Relaxed structures from a DFT study of a Si vacancy near the interface of Si3N4 on Si(111)

They can include metastable forms and reference structures, such as a clean host or a free molecule. Learned potentials proposed many of the starting structures, and made any amorphous part.

A periodic cell (H50N166Si343, charge -2), relaxed in HSE06:
559
Lattice="11.5491 13.3358 0 -11.5491 13.3358 0 -0.9832 0.6514 26.3475" pbc="T T T"
Si 1.614 3.389 0.495
Si -4.114 6.507 0.45
Si -0.405 6.684 0.467
Si 1.61 16.724 0.495
Si -4.114 19.838 0.456
Si -0.402 20.021 0.466
Si 3.611 6.92 0.568
Si 3.615 20.26 0.56
Si -5.859 10.205 0.711
Si 1.779 10.18 0.663
Si 5.689 10.202 0.717
Si -0.323 13.649 0.729
Si 11.229 13.651 0.728
Si -6.264 16.934 0.71
Si 5.283 16.937 0.707
Si 1.783 23.519 0.655
Si -8.053 13.525 0.772
Si 3.492 13.524 0.775
Si -2.228 10.233 0.932
Si -2.226 23.569 0.931
Si -2.201 3.386 0.995
Si -2.202 16.721 0.997
Si -4.059 13.52 1.146
Si 7.491 13.52 1.149
Si 1.639 5.689 1.181
Si 1.65 19.025 1.18
Si -0.233 8.995 1.277
Si -0.228 22.333 1.269
Si -4.073 8.845 1.39
Si 7.479 8.849 1.397
Si -7.862 9.101 1.454
Si 3.685 9.098 1.458
Si -9.969 12.399 1.495
Si 1.577 12.398 1.498
Si -6.102 19.099 1.529
Si 5.448 19.101 1.526
Si -2.221 5.666 1.593
Si -6.079 12.402 1.551
Si 5.469 12.403 1.55
Si -8.059 15.722 1.574
Si 3.488 15.723 1.572
Si -4.282 15.812 1.614
Si 7.266 15.814 1.609
Si -2.218 19.001 1.593
Si -0.22 2.413 1.718
Si -0.222 15.747 1.721
Si -2.114 12.422 1.802
Si 9.437 12.423 1.8
Si 1.663 5.696 3.658
Si -0.226 9.02 3.73
Si 1.674 19.034 3.659
Si -0.225 22.352 3.722
Si -4.101 8.985 3.791
Si 7.447 8.98 3.799
Si 3.635 9.054 3.821
Si 3.637 22.397 3.817
Si -2.197 5.718 3.935
Si -9.916 12.401 3.868
Si -6.061 12.417 3.893
Si 1.626 12.399 3.871
Si 5.482 12.411 3.892
Si -7.99 15.732 3.919
Si 3.551 15.727 3.919
Si 7.385 15.76 3.948
Si -2.204 19.049 3.933
Si -6.043 19.085 3.89
Si 5.51 19.09 3.89
Si -0.242 2.386 4.028
Si -0.253 15.718 4.032
Si -4.168 15.757 3.953
Si -2.13 12.395 4.082
Si 9.426 12.393 4.081
Si 1.691 7.906 4.543
Si 1.696 21.245 4.538
Si 3.552 4.633 4.628
Si -2.153 7.956 4.631
Si -4.128 11.245 4.607
Si 7.423 11.249 4.602
Si -7.973 11.278 4.619
Si 3.569 11.274 4.618
Si -0.223 17.975 4.636
Si 3.566 17.96 4.635
Si -2.149 21.286 4.626
Si -0.231 4.634 4.657
Si -6.024 7.961 4.681
Si 5.523 7.955 4.686
Si -0.222 11.217 4.697
Si -6.065 14.627 4.731
Si 5.483 14.627 4.712
Si 9.332 14.644 4.75
Si -4.139 17.965 4.725
Si 7.417 17.968 4.715
Si -0.214 24.549 4.688
Si -9.875 14.599 4.751
Si -2.226 14.64 4.767
Si 1.665 14.597 4.753
Si 1.693 7.911 6.942
Si 1.688 21.252 6.935
Si -0.251 4.61 7.027
Si 5.51 7.949 7.04
Si -6.038 7.97 7.036
Si -2.173 7.958 6.999
Si -7.957 11.29 6.965
Si -4.142 11.312 6.978
Si -0.248 11.28 7.038
Si 3.581 11.275 6.963
Si 7.405 11.277 6.978
Si -7.957 17.934 7.005
Si 3.58 17.941 7.024
Si -0.25 17.956 6.993
Si -2.18 21.275 6.991
Si -0.238 24.609 7.028
Si -4.112 4.624 7.059
Si -9.867 14.613 7.097
Si -6.025 14.64 7.08
Si -2.247 14.611 7.118
Si 1.661 14.608 7.1
Si 5.502 14.625 7.063
Si 9.334 14.622 7.098
Si -4.143 17.941 7.068
Si 1.676 10.148 7.725
Si -2.214 10.192 7.734
Si -2.2 23.511 7.713
Si 1.692 23.488 7.719
Si -0.239 6.83 7.765
Si 3.599 6.8 7.812
Si -4.116 6.851 7.794
Si -6.046 10.2 7.807
Si 5.491 10.183 7.802
Si -11.811 13.518 7.84
Si -7.93 13.485 7.813
Si 3.598 13.473 7.803
Si -2.178 16.853 7.814
Si -4.116 20.166 7.801
Si -0.238 20.167 7.763
Si 3.601 20.151 7.802
Si -2.193 3.505 7.862
Si 1.663 3.517 7.86
Si -0.284 13.524 7.86
Si 7.401 13.491 7.864
Si -6.057 16.856 7.916
Si 1.648 16.85 7.853
Si 5.526 16.853 7.86
Si -4.163 13.485 7.956
Si -2.215 23.509 10.037
Si 1.69 23.534 10.044
Si -4.136 6.843 10.144
Si -0.224 6.809 10.115
Si -2.198 10.213 10.063
Si 1.67 10.189 10.05
Si -7.904 13.487 10.149
Si 3.605 13.461 10.138
Si -0.231 20.183 10.116
Si -2.216 3.479 10.239
Si 1.661 3.492 10.243
Si 3.639 6.779 10.186
Si -6.067 10.21 10.174
Si 5.479 10.181 10.167
Si -0.313 13.544 10.236
Si -11.812 13.55 10.212
Si 1.645 16.849 10.236
Si 5.562 16.849 10.248
Si -2.087 16.903 10.164
Si -4.168 20.142 10.153
Si 3.612 20.119 10.172
Si 7.387 13.481 10.259
Si -4.185 13.725 10.331
Si -5.822 16.716 10.265
Si -0.266 9.07 10.709
H -3.316 16.23 10.67
Si -0.248 22.437 10.711
Si 3.535 9.023 10.826
Si -4.109 9.083 10.83
Si -7.875 15.737 10.801
Si 3.611 15.697 10.831
Si -4.12 22.383 10.831
Si 3.555 22.36 10.825
Si -2.196 5.741 10.864
Si -9.845 12.416 10.866
Si -2.29 12.415 10.87
Si 1.654 12.406 10.877
Si 9.364 12.364 10.876
Si -2.185 19.116 10.875
Si 1.691 5.736 11.003
Si 1.674 19.088 11.011
Si -0.289 2.447 11.104
Si -6.025 12.393 11.074
Si 5.457 12.359 11.105
Si -0.271 15.779 11.125
Si -6.022 18.962 11.066
Si 5.546 19.066 11.1
Si 7.437 15.684 11.155
Si -0.297 9.09 12.998
Si -0.308 22.4 13
Si 3.461 9.039 13.141
Si -4.163 9.086 13.15
Si -7.918 15.674 13.113
Si 3.579 15.69 13.13
Si 3.455 22.379 13.138
Si -2.202 5.802 13.184
Si 9.364 12.335 13.199
Si -2.217 12.384 13.206
Si 1.648 12.449 13.217
Si -9.895 12.451 13.203
Si -2.224 19.091 13.208
Si -4.173 22.401 13.15
Si 1.773 5.791 13.394
Si 1.756 19.138 13.402
Si -0.304 2.563 13.536
Si -6.168 12.309 13.513
Si 5.383 12.315 13.542
Si -5.967 19.048 13.527
Si 5.584 19.075 13.546
Si 7.458 15.638 13.632
Si -0.348 15.9 13.572
Si -2.196 8.044 13.87
Si -0.236 11.269 13.89
Si -2.212 21.349 13.877
Si -0.213 24.581 13.88
Si -6.128 8.1 13.988
Si 5.416 8.067 13.987
Si 7.433 11.237 14.005
Si -4.124 11.251 14.018
Si -9.875 14.712 14.009
Si 1.636 14.703 14.031
Si 1.512 8.055 14.062
Si -7.903 17.791 14.092
Si 3.635 17.819 14.083
Si 1.513 21.398 14.067
Si -0.259 5.027 14.192
Si -8.168 11.123 14.151
Si 3.375 11.112 14.166
Si -0.267 18.362 14.22
Si -3.924 4.652 14.327
Si 9.528 14.393 14.284
Si 5.305 14.549 14.331
Si -2.057 14.399 14.416
Si -6.272 14.494 14.412
Si -3.949 17.99 14.436
Si -4.171 15.58 14.83
H -3.954 11.038 15.491
H 7.612 11.052 15.477
N -1.877 8.213 15.592
N -6.174 8.711 15.61
N 5.377 8.684 15.613
N 0.156 11.195 15.628
N -1.883 21.556 15.592
N 0.138 24.558 15.621
N -9.639 14.813 15.729
N 1.953 14.794 15.738
N -8.012 17.192 15.702
N 3.537 17.216 15.69
N -0.555 5.865 15.811
N 1.036 8.414 15.795
N 3.005 10.443 15.817
N -8.555 10.461 15.803
H 7.111 15.464 15.797
N -0.544 19.214 15.839
N 1.027 21.773 15.792
N -1.623 13.54 15.905
N 9.836 13.581 15.852
N -3.464 4.793 16.023
H -2.172 9.113 15.956
H -2.194 22.451 15.955
N -6.855 14.488 16.131
N 4.78 14.569 16.067
N -3.473 18.273 16.122
H 6.132 8.335 16.197
H -5.404 8.392 16.191
Si -0.428 7.606 16.302
Si 1.335 10.085 16.316
Si -8.24 15.561 16.331
Si 3.344 15.58 16.303
Si -0.433 20.961 16.306
Si 1.326 23.448 16.308
H -10.046 14.115 16.35
H 1.545 14.114 16.381
H -0.309 3.174 16.648
Si -1.842 5.008 16.627
Si -7.247 9.595 16.612
Si 4.308 9.563 16.623
N -4.442 15.661 16.594
H -0.355 16.497 16.605
Si -0.542 12.358 16.684
Si -1.834 18.375 16.674
Si -0.591 25.732 16.652
N 7.165 15.57 16.807
N -1.31 16.732 16.84
N -1.273 3.394 16.86
Si -2.73 13.322 17.215
Si 8.761 13.365 17.194
N -4.465 13.048 17.259
N 7.041 13.008 17.272
Si -5.575 14.537 17.311
Si -4.458 17.295 17.257
Si 7.111 17.265 17.255
Si -7.537 17.715 17.286
Si 4.035 17.724 17.276
Si 5.943 14.483 17.371
H 3.243 7.621 17.518
H -3.37 7.908 17.531
N 5.639 17.934 17.513
H 3.242 20.987 17.498
H -3.355 21.144 17.549
H 3.526 12.406 17.587
H -8.021 12.484 17.589
N -5.938 17.928 17.552
H 1.991 5.434 17.685
N -6.319 10.593 17.662
N 5.231 10.557 17.683
N -1.84 11.884 17.701
N 0.684 13.034 17.744
N -10.905 13.052 17.723
H 2.014 18.788 17.658
N -1.884 25.248 17.665
N 3.673 8.499 17.796
N 3.669 21.863 17.784
N -8.323 16.21 17.909
N 3.265 16.209 17.889
N 2.933 5.529 18.043
N -0.707 8.154 18.043
N 1.002 10.387 18.024
Si -4.926 11.534 18.02
Si 6.62 11.499 18.038
N 2.95 18.866 18.035
N -0.706 21.5 18.046
N 0.997 23.741 18.014
N -1.997 5.82 18.142
H -11.238 13.889 18.192
H 0.34 13.871 18.203
N -1.917 19.131 18.223
Si -1.903 2.715 18.286
Si -1.912 16.053 18.28
Si -2.279 7.449 18.381
N -2.164 14.379 18.432
N 9.386 14.377 18.432
Si -2.253 20.757 18.422
N -3.7 10.377 18.531
N 7.859 10.356 18.531
N 3.235 12.139 18.52
N -8.327 12.17 18.504
N -3.372 3.611 18.64
N -3.4 16.914 18.633
Si -9.991 11.94 18.698
Si 1.574 11.912 18.719
H -1.501 5.386 18.911
H -1.279 18.761 18.915
Si 0.091 9.33 19.04
N -6.376 14.81 19.002
N 5.134 14.762 19.015
Si 0.092 22.684 19.032
H 0.158 16.84 19.139
Si -2.302 24.554 19.137
H 0.147 3.515 19.155
Si 4.467 11.14 19.182
Si -7.086 11.175 19.16
Si -2.3 11.203 19.159
Si -7.11 8.394 19.291
Si 4.447 8.375 19.303
N -0.597 2.891 19.434
N -5.42 8.118 19.371
Si 3.773 15.895 19.449
N -0.602 16.237 19.421
N -5.41 21.447 19.38
N -5.655 12.091 19.463
N 5.896 12.057 19.486
H -4.213 14.413 19.538
H 7.33 14.417 19.54
Si -7.766 15.898 19.451
Si 3.087 5.574 19.75
Si -4.207 9.261 19.669
Si 3.086 18.919 19.742
Si -4.194 22.587 19.68
Si -2.858 14.003 19.944
Si 8.69 14.004 19.939
H 1.666 15.035 19.93
H -9.897 15.115 19.922
N -3.075 7.785 19.984
N -1.202 10.14 20.017
N -3.064 21.121 20.007
N -1.196 23.5 20.005
Si -5.946 13.611 20.148
N 3.707 20.473 20.139
Si -3.755 4.177 20.171
N 3.714 7.123 20.154
Si 5.585 13.575 20.167
Si -3.755 17.506 20.167
N -4.934 5.418 20.294
N -7.413 9.829 20.252
N 4.134 9.805 20.272
N -2.945 12.329 20.322
N 8.596 12.329 20.313
N -7.477 17.501 20.28
N 4.07 17.502 20.271
N -4.928 18.751 20.297
N 1.188 22.344 20.348
N 1.187 8.993 20.358
N -10.037 11.972 20.434
N 1.535 6.104 20.542
Si -4.713 7.019 20.468
N 1.517 11.952 20.452
N -9.087 15.315 20.501
N 2.457 15.319 20.499
N 1.532 19.447 20.533
Si -4.706 20.35 20.479
Si 2.21 7.684 20.834
H -2.467 7.891 20.8
Si 2.204 21.031 20.825
H -2.467 21.233 20.832
N -2.263 4.522 20.935
N -2.267 17.851 20.937
Si -1.174 3.157 21.005
Si -1.171 16.497 20.996
N -4.342 9.937 21.209
N 7.209 9.934 21.216
N -7.165 12.98 21.245
N -2.369 15.154 21.151
N 9.172 15.152 21.152
N -4.769 16.576 21.236
N 6.775 16.574 21.228
Si -6.033 17.752 21.226
Si 5.512 17.752 21.222
N 4.379 12.947 21.267
Si 1.367 10.474 21.379
Si 1.369 23.831 21.363
Si -8.768 12.524 21.599
Si 2.777 12.501 21.624
N -4.961 13.992 21.56
N 6.573 13.99 21.563
Si -3.803 11.547 21.712
Si 7.746 11.546 21.709
N 0.332 3.914 21.787
Si -1.333 10.092 21.791
N 0.333 17.252 21.783
Si -1.327 23.442 21.78
Si 0.666 5.572 21.906
Si 0.668 18.912 21.901
Si 3.774 9.641 22.037
Si -7.776 9.658 22.017
Si -3.927 15.301 21.972
Si 7.614 15.297 21.968
N -5.011 7.356 22.142
Si -9.457 15.296 22.21
Si 2.091 15.294 22.21
N -5.009 20.69 22.15
N -8.797 10.947 22.32
N 2.746 10.927 22.344
N 2.728 8.258 22.382
N 2.727 21.608 22.369
Si -2.113 5.035 22.524
N -0.836 6.205 22.526
Si -4.943 8.979 22.538
N 0.152 10.429 22.524
Si -2.113 18.369 22.523
N -0.835 19.542 22.522
Si -4.939 22.313 22.546
N 0.158 23.777 22.515
N -2.425 11.161 22.602
Si -6.052 13.147 22.555
Si 5.497 13.138 22.57
N -2.421 24.504 22.596
N -1.938 8.694 22.761
N -9.107 13.677 22.766
N 2.438 13.675 22.769
N -1.929 22.037 22.752
N -6.347 18.322 22.874
N 5.198 18.322 22.87
N -5.018 11.893 22.993
N 6.539 11.891 23.002
H 2.602 5.478 23.118
N -6.467 9.555 23.051
N 5.087 9.551 23.065
H 2.611 18.827 23.101
N -10.933 15.259 23.189
N 0.618 15.262 23.189
N -3.484 5.509 23.322
N 1.684 5.882 23.288
N -8.204 16.03 23.255
N 3.346 16.027 23.252
N -3.479 18.847 23.325
N 1.692 19.227 23.276
N -1.594 3.608 23.399
Si -5.08 6.112 23.387
N -1.59 16.948 23.404
Si -5.078 19.446 23.393
Si 0.104 3.522 23.489
Si 0.105 16.861 23.486
Si -1.067 7.472 23.657
N -3.724 15.239 23.669
N 7.818 15.238 23.666
Si -1.062 20.813 23.651
Si 1.971 7.54 23.778
Si -2.645 9.919 23.791
Si 1.978 20.886 23.767
Si -2.637 23.26 23.783
N -6.573 13.909 24.002
N 4.973 13.907 24.012
Si -8.238 14.414 24.028
Si 3.308 14.413 24.032
Si -7.14 17.187 24.007
Si 4.406 17.188 24.005
N 0.424 8.204 24.136
N -4.264 9.537 24.072
Si -5.604 10.659 24.06
Si 5.954 10.656 24.069
N 0.43 21.546 24.127
N -4.253 22.873 24.075
Si 0.186 9.938 24.183
Si 0.193 23.282 24.173
Si -2.417 2.668 24.587
Si -5.18 14.86 24.558
Si 6.367 14.862 24.561
Si -2.414 16.007 24.59
N -1.382 10.154 24.91
Si -10.948 15.051 24.899
Si 0.6 15.054 24.9
N -5.935 16.316 24.878
N 5.611 16.319 24.877
N -1.375 23.497 24.902
Si -3.19 5.701 25.005
H 3.897 7.978 24.967
H -9.527 11.196 24.967
H 2.019 11.184 24.973
Si -3.184 19.039 25.008
H 3.901 21.325 24.961
N -4.81 6.45 25.149
N -1.866 6.873 25.133
N -1.858 20.212 25.13
N 0.637 3.491 25.16
N 2.961 7.649 25.173
H -6.593 12.253 25.217
H 4.96 12.251 25.224
N 0.64 16.83 25.159
H -5.256 16.988 25.23
H 6.293 16.991 25.224
N -4.804 19.788 25.154
N 2.966 20.99 25.164
N -1.188 1.473 25.349
N 1.124 10.824 25.274
H -1.421 11.072 25.333
H -8.161 18.902 25.324
H 3.383 18.902 25.32
N 1.131 24.164 25.267
H -1.414 24.416 25.324
N 5.073 11.25 25.381
N -6.482 11.251 25.374
N -9.377 14.33 25.381
N 2.171 14.332 25.384
N -1.184 14.811 25.35
N -7.657 18.027 25.395
N 3.887 18.027 25.393
N -3.003 4.034 25.594
H -3.872 13.324 25.61
H 7.675 13.327 25.611
N -2.998 17.373 25.596
H -3.399 11.264 25.838
H 8.151 11.267 25.839
N -4.472 14.098 25.863
N 7.078 14.102 25.865
